Formula & System & Theory & Remark & Spin splitting of the conduction band edge (minority minus majority) [eV] \\
\hline
bulk ZnSe (F-43m) in which Sb substitutes for 6.25% of the Se (N_Sb = 1.4×10²¹ cm⁻³) & periodic array of neutral dopants, at the undoped r2SCAN lattice, no spin-orbit coupling & HSE06 on r2SCAN geometries & not checked against measurements; unreliable, as the coarse k-mesh may polarize the carriers falsely; its carriers are neither clearly free nor bound & 0.010 \\